We ran r2SCAN on BePO2N in P21 (temperature: 300) and found that its phonon thermal conductivity κ$_{ph}$ in the direction where it is highest, from the Boltzmann equation with r2SCAN at 300 K is 65.84 W m-1 K-1, its Tr(κ$_{L}$)/3 of the isotopically pure material at 300 K (BTE, r2SCAN functional) is 58.86 W m-1 K-1, its 4ph scattering rate Γ$_{4ph}$ normalised by the total rate for heat-carrying modes at 300 K (BTE with r2SCAN force constants) is 7.0 %, its Λ$_{50}$ at 300 K (phonon BTE, r2SCAN) is 138.3 nm, its r2SCAN-BTE κ$_{l}$ ∥ a at 300 K is 56.44 W m-1 K-1 and its κ$_{lat}$,b (300 K, BTE, r2SCAN) is 61.71 W m-1 K-1.